DFT results

crystal & space group & method & peak center of the strongest Raman line [cm⁻¹] & Raman peak area percent (strongest line) & Raman scattering efficiency of the most intense mode [×10⁻⁹ per cm per sr] & Raman efficiency summed over all modes [×10⁻⁹ per cm per sr] & directionally averaged high-frequency permittivity \\
\hline
InP$_{3}$O$_{9}$ & Cc & r²SCAN & 1201 & 13 & 24 & 180 & 2.55 \\
monoclinic Cu$_{2}$SiS$_{3}$ & Cc & r²SCAN & 351 & 23 & 2900 & 13000 & 7.89 \\
LuGaO$_{3}$ & P6$_{3}$cm & r²SCAN & 669 & 35 & 63 & 180 & 3.97 \\
CaSnO$_{2}$S & P4mm & r²SCAN & 423 & 42 & 370 & 880 & 4.45 \\